crystal	symmetry	case	method	remark	result
G-phase Mn6Ni16Si7	-	-	r²SCAN	-	ρ 7.22 g/cm3; formation energy with respect to competing phases -41 meV atom⁻¹; cohesive energy 4.88 eV/atom; electronic density of states at the Fermi level N(E_F) 0.56 per eV per atom
ordered Sc2Se0.5S2.5	C2/m	-	strained cells' levels (r2SCAN, without spin-orbit coupling)	-	deformation potential constant E_1 for electrons 3.3 eV
CsPdSn	Pnma	-	r2SCAN+rVV10	-	transport spin polarisation P_t (negative for minority spin) 0.00 %; v_F (rms) 7.15 10⁵ m/s; lowest intraband plasma frequency over all polarization directions 0.42 eV; resistivity scaling figure of merit ρ_0 × λ 43.1 10⁻¹⁶ Ω m²; (ρλ)_min (best transport axis) 21.7 10⁻¹⁶ Ω m²; plasma frequency for light polarized along a 0.42 eV
CuNi2O4	Fd-3m	(100) surface	r²SCAN	-	work function Φ 5.35 eV
calcium plumbate(011) surface	Pbam	-	r2SCAN+rVV10	-	surface energy σ 1.42 J m-2
ZrGe2O6	P-31m	-	r2SCAN+rVV10	-	bulk modulus K 240 GPa
Y2CTe	P6_3/mmc	-	Boltzmann equation in the hybrid HSE06	without scattering by electrons; metallic, and in good metals electrons carry most of the heat; the lattice part leaves out scattering by electrons, so may be too high	ratio of κ_L along the most conductive direction to that along the least conductive at 300 K (Boltzmann transport, HSE06) 1.15; lowest directional lattice thermal conductivity at 300 K from the Boltzmann transport equation with HSE06 5.17 W m-1 K-1; directionally averaged HSE06 κ_L at 300 K 5.4 W m-1 K-1
Ga2GeS	I-42d	-	r2SCAN+rVV10	-	bulk modulus K 67 GPa